DFT results

optB88-vdW//r2SCAN+rVV10 run on a-TiO2 with a surface OH coverage of 4.1 per nm², reaction [C2H5O]* + MoO2Cl2 → Cl* + [C2H5O]MoO2Cl at a full inhibitor layer of ethanol (bound by EtOH + OH* → C2H5O* + H2O; 4.1 per nm²), less one molecule per cell,, slab cell with a surface area of 1.46 nm² (remark: not checked against measurements; in the adsorbed product the ligand only bridges to the surface; one patch of a glass that a learned potential made) finished: energy change of reaction from isolated reactants to adsorbed products = -1.36 eV
r2SCAN+rVV10 run on GaMe3 adsorbed on β-Si3N4(0001) with 6.0 OH and 6.0 NH per nm², 0.67 intact molecules per nm² (remark: not checked against measurements; the surface is metastable, as it has a lower form) finished: electronic adsorption energy ΔE_ads, exothermic negative = -0.79 eV
r2SCAN+rVV10 run on 3-atom Sn nucleus on a Mo(110) substrate, most stable configuration found, no reaction with the surface (remark: this method missed its lab check) finished: Eb/n relative to isolated adatoms (positive = attractive) = 0.12 eV, reaction energy for cluster(N) → cluster(N−1) + isolated adatom, all adsorbed = 0.15 eV, binding energy per atom relative to free atoms (positive = bound) = 4.77 eV
r2SCAN+rVV10 run on Ge:Hf0.5Zr0.5O2 in the antipolar Pbca phase, 6.25 cation% Ge, Hf15Zr15Ge2O64 SQS supercell, one configuration, matched to the polar phase's (111) plane at +3% biaxial strain, own lowest-energy orientation finished: V per cation = 34.19 Å3, σ∥ (mean in-plane stress, tensile positive) = 10.2 GPa
DFT-HSE06 run on H_i in amorphous InGaZnO4 with a low mass density of 4.75 g/cm³, mean over 4 sites with 2 In around the hydroxyl's O, Fermi level at the conduction band minimum, against ½H2 (remark: a learned potential made the glass; not checked against measurements) finished: energy of formation for charge state +1 = -0.50 eV
rev-vdW-DF2//r2SCAN+rVV10 run on Ru(0001) (clean surface), reaction Hf(NMe2)4 → Hf(NMe2)3* + NMe2* (Hf(NMe2)4 = tetrakis(dimethylamido)hafnium) at a full inhibitor layer of 1,3-dimethylimidazol-2-ylidene (bound by IMe → C5H7N2* + ½ H2; 3.8 per nm²), slab cell with a surface area of 1.57 nm² (remark: not checked against measurements; from a constrained structure, not a true saddle) finished: TS energy relative to separated reactants = 6.70 eV, activation energy Ea referenced to the adsorbed state = 7.30 eV, increase in TS energy caused by the inhibitor, relative to the uninhibited surface, each at its best site = 9.26 eV
ωB97X-D3(BJ) run on gaseous SiHCl3⁻, doublet, anion of: trichlorosilane (TCS) finished: zero-point vibrational energy (ZPVE) = 0.333 eV, lowest harmonic vibrational frequency = 111 1/cm, ω_max (harmonic) = 2193 1/cm
PBE0-D3(BJ)/SMD//B3LYP-D4 with no outer waters run on the aqueous equilibrium [GeF(OH)5]²⁻ + HF ⇌ [GeF2(OH)4]²⁻ + H2O (remark: not checked against measurements, and ωB97M-V/SMD's mean absolute error on binding constants is 8.1 log units) finished: decimal logarithm of the equilibrium constant K at 25 °C = 10.8